Calculated properties

* MoO(EtCp) adsorbed on Mo(110): rev-vdW-DF2 shortest Mo-Mo bond length at the adsorbate/surface interface 2.42 angstrom, shortest interfacial C–Mo bond, adsorbate C to surface Mo 2.26 angstrom, shortest interfacial H–Mo bond, adsorbate H to surface Mo 2.13 angstrom, shortest interfacial O–Mo bond, adsorbate O to surface Mo 2.10 angstrom, d_max(C-C) within the adsorbate 1.53 angstrom, max. Mo-C bond length (adsorbate) 2.40 angstrom
* Mo(HBr)(NH2) on Mo/N-terminated β-Mo2N(001): rev-vdW-DF2 shortest Mo-Mo bond length at the adsorbate/surface interface 2.27 angstrom, shortest interfacial N–Mo bond, adsorbate N to surface Mo 2.15 angstrom, intra-adsorbate Mo–Br bond length 2.60 angstrom, intra-adsorbate Br–H bond length 1.53 angstrom, intra-adsorbate Mo–N bond length 2.09 angstrom, intra-adsorbate N–H bond length 1.03 angstrom